Simulation summary

4H-SiC, 4H phase, silicon k position; DFT-HSE06; d(Si–C) for the 4 closest C atoms: 1.88 Å; stretching force constant between silicon and each of its 4 nearest carbon atoms: 10.7 eV/Å²
diamond (C), Si in an interstitial position (Si(i)), q = -1, 1 unpaired spin; DFT-PBEsol (remark: from a small supercell, whose images affect the defect strongly); shortest Si–C interatomic distance: 1.64 Å; k_stretch(Si–C) for the nearest C: 37.0 eV/Å²; silicon–carbon separation for the 2nd through 4th closest neighboring carbon atoms: 1.73 Å; radial force constant kr between Si and each of the 2nd to 4th closest neighbouring C atoms: 26.7 eV/Å²; interatomic distance r(Si–C) to the 5th closest C atom: 1.77 Å; spring constant along the line from silicon to the 5th closest carbon atom: 17.6 eV/Å²